trigonal Hg₅TeS₄ (P3m1) by DFT-HSE06 -> computed band gap with spin-orbit coupling 0.00 eV
hexagonal Ca₂CuAuAs₂ (P6̄m2) by DFT-HSE06 -> computed band gap with spin-orbit coupling 0.00 eV
rhombohedral Zr₃MnCo₇Ir (R3m) by DFT-r2SCAN -> computed band gap with spin-orbit coupling 0.00 eV
orthorhombic AgAu₃Sn₂ (Cmcm) by DFT-r2SCAN -> computed band gap with spin-orbit coupling 0.00 eV
orthorhombic Au₂In₂Sn (Cmcm) by DFT-r2SCAN -> computed band gap with spin-orbit coupling 0.00 eV
monoclinic Y₆Bi₃TeSe₂ (C2/m) by r2SCAN+rVV10 -> computed band gap with spin-orbit coupling 0.00 eV
tetragonal Y₂Ir₃PdGe₄ (P4̄m2) by DFT-r2SCAN -> computed band gap with spin-orbit coupling 0.00 eV
orthorhombic MgIr₃Al₂ (Cmmm) by DFT-r2SCAN -> computed band gap with spin-orbit coupling 0.00 eV
La4Sb2N2Se (C2/m) by DFT-HSE06 -> computed band gap with spin-orbit coupling 0.00 eV
Ba2AuZn7 (P-4m2) by DFT-r2SCAN -> computed band gap with spin-orbit coupling 0.00 eV
Ba2RhSb (Amm2) by DFT-HSE06 -> computed band gap with spin-orbit coupling 0.00 eV
Ca5AuGa2 (I4/mcm) by DFT-r2SCAN -> computed band gap with spin-orbit coupling 0.00 eV